Simulation summary

At the ωB97X-D3(BJ) level, gaseous Mn(PH2)Cp shows a magnitude of the dipole moment of 2.69 D.

At the DFT (r2SCAN) level, one impact of a neutral 50 eV Ar atom on bare p(2×2)-reconstructed Si0.5Ge0.5(100) surface with buckled dimers (0° incidence, targeted 0.1 Å from the center of the widest gap between the uppermost atoms, passing 0.51 Å from Ge at −2.9 Å and 1.52 Å from Ge at −4.3 Å relative to the top, 0 K slab) (remark: not checked against measurements; the slab is thin for this impact; not converged with the k-mesh; one trajectory, not a mean) shows a lasting change in total energy on going from the undisturbed target and free incident particle to the relaxed target plus any departed particles at rest of 7.87 eV.

According to DFT (r2SCAN), a Ga atom (bonded to 4 O; 2.34 Å from the defect) at interstitial H (charge -1; as H on metal; nearest metals Ga at 1.6 Å, Zn at 2.1 Å, Ga at 2.3 Å, Ga at 2.9 Å and Ga at 3.1 Å) in amorphous oxide of Ga and Zn in the atomic ratio 2:1 (remark: not checked against measurements; a learned potential made the glass; usually not the lowest form at this charge; includes a lasting rearrangement of the glass; without the cell's charged background, about 0.2 eV higher per unit of positive charge; with the core hole its sign may differ) has an initial-state Ga 1s core-level binding energy shift relative to the Ga average in the defect-free film of -0.10 eV and a defect-induced initial-state shift in the Ga 1s binding energy of the same atom of 0.05 eV.

At the LAK on r²SCAN geometries level, an O atom (neighbours In at 2.08 Å (which has 6 O), In at 2.08 Å (6 O), In at 2.15 Å (6 O); 3.44 Å from the defect) at an O vacancy holding one H (charge +1; as H on metal; the missing O was bonded to 3 In; nearest metals In at 2.0 Å, In at 2.3 Å, In at 3.4 Å, In at 3.6 Å and In at 3.8 Å) in amorphous oxide of In and Zn in the atomic ratio 2:1 (remark: such values missed their lab check; a learned potential made the glass) shows an oxygen-17 quadrupolar coupling C_Q of 4.03 MHz and an asymmetry parameter η of the electric field gradient tensor of 0.64.

According to RPBE//r²SCAN+rVV10, the reaction Al* + 3 F* + 2 PMe3(g) → Al vacancy + AlF3(PMe3)2(g) at a top Al atom (originally bonded to 6 F) on 6-coordinate surface site on α-AlF3(01-12) (surface unit cell of 1.92 nm²) (remark: not checked against measurements) has a ΔE_rxn per atom removed (overall reaction) of 1.71 eV.

According to DD-r²SCAN, mercury replacing titanium (HgTi) in antiferrodistortive strontium titanium oxide (M_tot = 1 μ_B at q = -1, M_tot = 0 μ_B at q = -2) (remark: one charge is never the lowest (negative U); depends on the cell's size; may include a distortion of the host itself) has a double acceptor level (-1/-2) above Ev of 1.22 eV and a double acceptor level (-1/-2) below Ec of 2.53 eV.

According to PBEsol on HSE06 geometries, tin replacing hafnium (SnHf) in hafnon (hafnium orthosilicate) (charge -1, spin 1/2, about D2d symmetry, nucleus: Si with 4 O at 1.61 to 1.63 Å, 3.65 Å from the atom with the most spin, mean of 4 alike) (remark: this charge is never the stable one; the isotropic part lacks core polarization) has a ²⁹Si isotropic hyperfine coupling constant of -17.8 MHz and a ²⁹Si anisotropic hyperfine parameter b (with A∥ = a + 2b) of -1.39 MHz.

At the PBEsol on rescaled r²SCAN geometries level, one iodine atom captured by a single vacancy in aluminum [Fm-3m, cubic] (remark: not checked against measurements; the small cell strains the interstitial, raising its energy) shows a log₁₀(N_vac/N_host) for a trapped I fraction of 0.5 at T = 100 °C of -47.6, a log₁₀(N_vac/N_host) for a trapped I fraction of 0.5 at T = 400 °C of -25.9 and a log₁₀(N_vac/N_host) for a trapped I fraction of 0.5 at T = 800 °C of -15.8.

According to TASK on r²SCAN geometries, 3C-SiC (space group F-43m) doped with 3.0×10²¹ cm⁻³ Se occupying 6.25% of the C sites (periodic charge-neutral doping, pristine r2SCAN lattice constants, SOC not included) (remark: not checked against measurements; the Fermi level is uncertain) has a penetration of the Fermi level into the conduction band of 1.196 eV.

At the r²SCAN+rVV10 level, the band of the C-H stretch of CH3 bonded to N (the lower in wavenumber of 2 such; one mode per cell) at the reacting site after the step La-O-H* + Hf(NMe2)4 → La-O-Hf(NMe2)3* + HNMe2 (earlier: LaCp3 binds at O-H and loses Cp as CpH, then H2O replaces the grafted group's Cp with OH, releasing CpH (twice)) on hydroxylated α-cristobalite SiO2(101) (single silanols, 4.9 OH/nm²) (1.6 nm² supercell) (remark: such values missed their lab check in r2SCAN+rVV10; other bonds also changed, which the equation doesn't show; the product may have lower forms) shows a harmonic frequency ω of 2879 1/cm, an anharmonic wavenumber ν̃_anh (Morse approximation) of 2739 1/cm and a harmonic frequency ω of the deuterated analog (D for H) of 2077 1/cm.

At the hybrid DFT (HSE06) level, B on Al's site next to B on Al's site in wurtzite AlN [P63mc] (charge +1, spin 1/2, about C1 symmetry, nucleus: Al with 4 N at 1.85 to 1.96 Å, 1.96 Å from the atom with the most spin) (remark: the isotropic part lacks core polarization) shows an isotropic component of the aluminum-27 hyperfine interaction of -23.9 MHz and a ²⁷Al dipolar hyperfine coupling b (A∥ = a_iso + 2b) of 1.01 MHz.

At the HSE06-D3//r²SCAN+rVV10 level, HCOOH on hydroxylated β-Ga2O3(010) (5.8 terminal and 5.8 bridging OH per nm²) (coverage 0.73 × 10¹⁴ cm⁻², molecular state) (remark: not checked against measurements; partly dissociated, with a bond stretched by over 18%; at best metastable, as a reacted form is lower in r2SCAN+rVV10) shows an E_ads (negative for stable adsorption) of -1.15 eV.

At the DFT-PBEsol level, perovskite BaTiO3 with 4 Na for Ba and 4 Nb for Ti in 8 formula units (one quasi-random cell, stress-free, space group Cc, pseudocubic axes a ≤ b ≤ c, single domain at 0 K and fixed strain) (remark: the same calculation in r2SCAN+rVV10 missed its lab check; seems to include a switch that may be irreversible; the cell is polar, so this may be a frozen ferroelectric's response) shows a secant permittivity along a between ±1 MV/cm of 231, a change in a-axis polarization from 0 to 1 MV/cm for the field polarity with the smaller response of 7.42 μC/cm², an energy stored per unit volume at 1 MV/cm along a, in the less easily polarised sense of 3.35 J/cm³, a P_ind at 1 MV/cm along the more polarizable of +a and −a of 33.39 μC/cm² and a dielectric energy density under 1 MV/cm applied in the more polarizable sense along a of 10.07 J/cm³.

At the DFT (r2SCAN) level, an O atom (bonded to 4 Zn; 3.20 Å from the defect) at interstitial H (charge +1; as a hydroxyl; nearest metals Zn at 2.3 Å, Zn at 2.4 Å, Zn at 2.8 Å, Zn at 2.9 Å and In at 2.9 Å) in amorphous oxide with a metal composition of In:Ga:Zn = 1:3:6 (remark: not checked against measurements; a learned potential made the glass; without the cell's charged background, about 0.2 eV higher per unit of positive charge; with the core hole its sign may differ) shows an initial-state O 1s core-level binding energy shift relative to the O average in the defect-free film of 0.18 eV and a defect-induced initial-state shift in the O 1s binding energy of the same atom of 0.07 eV.

At the HSE06 ΔSCF on r²SCAN+rVV10 geometries level, a C atom (in C5H7O2; bonded to O and 2 C; one of 2 alike) of reacted acetylacetone (enol) (split into C5H7O2 (on Ti) and H (on O)) on pristine rutile TiO2(110) (adsorbate coverage of 0.87 per nm²) (remark: not checked against measurements; other products may be lower) shows a C 1s binding energy shift referenced to the C bonded to O and 2 C in gas-phase Hacac, C-O bond length 1.25 Å, C-C bond lengths 1.43 to 1.50 Å of 0.07 eV.

At the r²SCAN+rVV10 level, Cd on the Al site at the 180° domain boundary on the (11-20) plane in wurtzite AlN (armchair IDB, q = -1, 107 Å² of boundary per defect) (remark: not checked against measurements; uncorrected for its images' field, which can attract the wall) shows an Eb to the domain wall (positive if attractive) of 0.031 eV and an energy difference between the two domains (absolute value) of 0.000 eV.

At the CCSD(T)//ωB97X-D3(BJ) level, the removal of one chlorine atom from an isolated MoO2Cl2(AsH3) molecule to leave MoO2Cl(AsH3) (remark: not checked against measurements; some of this molecule's thresholds have a large triples correction) shows a bond strength (BDE, 0 K) of 3.43 eV.

According to HISS, the F_O defect in a-In-Ga-Zn-O with a cation ratio of In:Ga:Zn = 10:1:1 (In–O bond distances of 2.01, 2.12 and 2.14 Å at this oxygen site before the defect is introduced) (remark: a learned potential made the glass; not checked against measurements; one site in one model) has a Fermi level, counted upwards from the conduction band minimum, at which the ion takes two electrons and parts into a neutral O vacancy and a distant ion (charge +1) of 0.30 eV.

At the DFT (r2SCAN) level, polar o-ZrO2 co-doped on the cation sublattice with Ge (3.12%) and Ti (3.12%) (no applied stress, Zr30GeTiO64 quasirandom supercell (one configuration), homogeneous reversal via polar-spacer layer interchange) (remark: not checked against measurements) shows a switching barrier Eb of 21.9 meV per formula unit, an energy of the polarization-reversed state with respect to the starting state, for a fixed dopant arrangement of 0.2 meV per formula unit and a spontaneous polarisation along c, taken as half the switched charge of 44.5 μC/cm².

According to HSE06 ΔSCF on r²SCAN+rVV10 geometries, an In atom (in C2H6In; bonded to 2 C, and to 2 O of the surface) of the adsorbed product of the step O-H* + InMe3 → O-InMe2* + CH4 on hydroxylated w-ZnO(10-10), 3.0 OH_t + 3.0 OH_b + 3.0 H2O per nm² (adsorbate coverage of 0.75 per nm²) (remark: not checked against measurements; the product may have lower forms) has a binding-energy shift ΔEB of the In 3d5/2 peak from In with 3 C neighbours in trimethylindium vapour of -1.01 eV.

At the LAK on r²SCAN geometries level, an O atom (bonded to 4 Zn; 3.21 Å from the defect) at an O vacancy (charge 0; the missing O was bonded to 4 Zn; nearest metals Zn at 1.3 Å, Zn at 1.7 Å, Zn at 1.8 Å, Zn at 2.9 Å and Zn at 3.5 Å) in amorphous oxide of Ga and Zn in the atomic ratio 1:5 (remark: such values missed their lab check; a learned potential made the glass) shows an oxygen-17 quadrupolar coupling C_Q of 0.83 MHz.

At the CCSD(T) with measured sublimation enthalpies and rev-vdW-DF2's formation energy of the solid level, the reaction NiCp(NO)(g) + 2 Al(CH3)3(g) → NiAl(s) + Al(CH3)2Cp(g) + HCN(g) + CO(g) + 3/2 H2(g) + 2 CH4(g) shows a reaction enthalpy at 298 K of -2.25 eV.

At the DFT (LDA) level, a parallel bilayer of CdI2-type ZnBr2 on SnSe2 in AbC CaB stacking (stacking sequence read from the bottom up, capital letters denote anions, lattice-matched by strain) (remark: not checked against measurements) shows a ΔE relative to AbC AbC stacking of 56.23 meV per unit cell, a perpendicular distance between facing atomic planes of neighbouring layers of 3.741 angstrom and an electrostatic potential offset between vacuum plateaus (top minus bottom) of 72.9 mV.

According to DD-RSH-CAM, interstitial Co in 2H-MoSe2 [P63/mmc] (remark: a lower state may be missing; this method missed its lab check) has a max. stable charge state q of 2 e and a minimum stable charge state of -1 e.

According to r²SCAN+rVV10, the band of the antisymmetric deformation of SiH3 bonded to Si (2 modes per cell) at the reacting site after the step SiH3Cl(g) → SiH3* + Cl* (at two bonded surface atoms (bare Si and bare Si)) on Si(110) with adsorbed H covering the rest of the surface (1.3 nm² supercell) (remark: not checked against measurements; the product may have lower forms) has an infrared intensity I⊥ (per cell, field perpendicular to the surface plane) of 2.4 km/mol.

At the rev-vdW-DF2 level, cyclo[CH2CH2CH2CH2CH2CH2] adsorbed on Mo/Si-terminated tetragonal MoSi2(110) shows a ΔE_ZPE,ads of -0.01 eV, a q_ads (Bader) of -0.03 e, a change in work function due to adsorption of one adsorbate per 1.25 nm² of -0.38 eV and an ω_max of the adsorbate (harmonic) of 2978 1/cm.

According to HSE06 on r²SCAN+rVV10 geometries, layered hexagonal (held flat) AlN with Mg on 25% of the cation sites and Zr on 25% of the cation sites, with the dopants filling whole columns along c (σ = 0, Al24Mg12Zr12N48 supercell) (remark: not checked against measurements) has a valence band top measured from that of the wurtzite phase, using anion alignment of 0.77 eV and a CBO with respect to the wurtzite phase (anion-aligned, positive if higher than in wurtzite) of -0.22 eV.

According to DFT-PBEsol, polar orthorhombic (Pca21) Hf0.75Zr0.25O2 with Ti on 3.12% of the cation sites (0 GPa, Hf23Zr8TiO64 quasirandom supercell, single configuration, single domain, 1-axis on the long axis, 3-axis on the polarization vector as defined from cubic fluorite) (remark: not checked against measurements) has a second-order elastic constant C11 of 371 GPa, a second-order elastic constant C22 of 389 GPa, a second-order elastic constant C33 of 379 GPa, a second-order elastic constant C23 of 126 GPa, a second-order elastic constant C13 of 109 GPa and a second-order elastic constant C12 of 144 GPa.

According to HSE06 on r²SCAN+rVV10 geometries, cation-anion co-doped HfO2 (Gd on 12.5% of metal sites, F on 6.25% of anion sites) in the antipolar orthorhombic Pbca phase (0 GPa, Hf28Gd4O60F4 quasirandom supercell, single configuration) (remark: not checked against measurements; 4f levels left out) has a calculated energy gap (counting any defect levels) of 6.00 eV.

At the rev-vdW-DF2 level, the reaction SiH3N(CH3)2* → SiH2N(CH3)2* + H* on Si-terminated Mo3Si(110) precovered with 3.0 CO per nm² (1.35 nm² cell) shows a TS Si···H distance (bond cleavage) of 2.30 angstrom, a magnitude of the imaginary frequency at the transition state in the rigid-slab approximation of 518 1/cm, a Bader charge on the adsorbate in the transition state (net) of -0.61 e and a zero-point energy correction to the forward activation energy of -0.07 eV.

According to hybrid DFT (HSE06), the hydrogen–vacancy complex (H_i–V_N) in beta-silicon nitride (N site in a shell of 3 Si, mean radius 1.73 Å, charge states +1 and 0 with net moments of 1 μB and 0 μB respectively, the +1 state being metastable) (remark: one charge is never the lowest (negative U); such energies were too low in their lab check) has a vertical photoluminescence energy for electron capture at charge +1 of 3.28 eV and a vertical valence-band-to-defect transition energy, initial charge +1 of 2.49 eV.

According to PBEsol (partly with r²SCAN force constants) + T-matrix and Boltzmann transport, phosphorus replacing oxygen (PO) in monoclinic hafnium dioxide (mean over crystal directions, net defect charge +1, phosphorus displaced on relaxation to a quasi-interstitial position by the empty threefold oxygen site, scattering by free electrons and holes omitted) (remark: the same calculation in r2SCAN missed its lab check on dopants that give free carriers; the defect's scattering is probably a little low; the host's anharmonic force constants fit less well than usual) has a kL (300 K, defect conc. 1e17 cm⁻³) of 13.1 W/(m K), a lattice component of the thermal conductivity at 300 K with 1 × 10¹⁸ defects per cm³ of 13.1 W/(m K), a 300 K lattice thermal conductivity at a defect density of 1E19 cm-3 of 12.6 W/(m K), a phononic thermal conductivity at 300 K with 1 × 10²⁰ defects per cubic centimeter of 9.91 W/(m K) and a lattice thermal conductivity at 300 K for a defect concentration of 1 × 10²¹ cm⁻³ of 4.91 W/(m K).